{"formula": "P diffusion along the Σ5(310)[001] STGB in fcc Rh", "xc": "r2SCAN meta-GGA", "remark": "this method missed its lab check", "segregation energy from its most stable site in bulk Rh (negative if bound) [eV]": -1.80}